DFT results

Crystal	Case	Theory	E_strained − E_unstrained [meV per atom]	Uniaxial normal stress (compression negative) [GPa]
sphalerite (zinc sulphide)	-0.8% uniaxial strain along [001]	Stillinger-Weber (force field)	0.211	-0.427